Computed values

| Compound | System | Functional | Remark | m*h,opt [m_0] | Unscreened plasma frequency [eV] |
|---|---|---|---|---|---|
| InSb (space group F-43m) doped with 2.3×10²⁰ cm⁻³ C occupying 1.56% of the Sb sublattice | periodic array of neutral dopants, at the undoped r2SCAN+rVV10 lattice, no spin-orbit coupling | r2SCAN | the same calculation in HSE06 missed its lab check | 0.373 | 0.913 |
| InAlP2 (P-4m2) with Be on 6.25% of the Al sites (6.8×10²⁰ cm⁻³) | ordered alloy, periodic array of neutral dopants, at the undoped r2SCAN lattice, no spin-orbit coupling | TASK on r²SCAN geometries | the same calculation in HSE06 missed its lab check | 0.660 | 1.19 |
| heavily silicon-doped GaP (F-43m, 1.5×10²¹ dopant atoms/cm³ on 6.25% of the phosphorus sites) | periodic array of neutral dopants, at the undoped r2SCAN lattice, no spin-orbit coupling | LAK on r²SCAN geometries | the same calculation in HSE06 missed its lab check; the mass is rough, as the band is strongly mixed | 0.501 | 2.06 |
| heavily beryllium-doped BAs (F-43m, 1.1×10²¹ dopant atoms/cm³ on 3.12% of the boron sites) | periodic array of neutral dopants, at the undoped r2SCAN lattice, no spin-orbit coupling | LAK on r²SCAN geometries | the same calculation in HSE06 missed its lab check | 0.363 | 2.08 |
| GaP (space group F-43m) doped with 3.9×10²⁰ cm⁻³ Ge occupying 1.56% of the P sublattice | periodic array of neutral dopants, at the undoped r2SCAN lattice, no spin-orbit coupling | r2SCAN | the same calculation in HSE06 missed its lab check; the mass is rough, as the band is strongly mixed | 0.498 | 1.03 |
| InAlP₂ (space group P-4m2) in which Cd replaces 6.25% of the Al atoms (6.8×10²⁰ cm⁻³) | ordered alloy, periodic array of neutral dopants, at the undoped r2SCAN lattice, no spin-orbit coupling | TASK on r²SCAN geometries | the same calculation in HSE06 missed its lab check | 0.702 | 1.16 |
| AlAs (space group F-43m) doped with 6.8×10²⁰ cm⁻³ Ge occupying 3.12% of the As sublattice | periodic array of neutral dopants, at the undoped r2SCAN lattice, no spin-orbit coupling | LAK on r²SCAN geometries | the same calculation in HSE06 missed its lab check; the mass is rough, as the band is strongly mixed | 0.571 | 1.28 |
| 2H-WSe₂ (P63/mmc) with 12.5% of the W atoms replaced by V (2.0×10²¹ cm⁻³) | bulk layered crystal, periodic array of neutral dopants, at the undoped r2SCAN+rVV10 lattice, no spin-orbit coupling | LAK on r²SCAN+rVV10 geometries | the same calculation in HSE06 missed its lab check; the band is ill-defined at some k-points; the mass is rough, as the band is strongly mixed; the sampled k-points may miss some valleys | 1.01 | 1.66 |